Computed values

[r²SCAN+rVV10] α-cristobalite SiO2(101) slab terminated by 4.9 single Si–OH groups per nm² of surface, etch step (*CH2)(*O)2SiF + HF(g) + HF(g) → (*CH2)(*O)SiF2 + *OH + HF(g) (HF breaking the Si-O back bond, with a second HF as the proton's relay; CH2 in place of one of the site's O neighbours), 1.63 nm² supercell: length of the new Si-F bond in the product = 1.59 Å, length of the new O-H bond in the product = 0.97 Å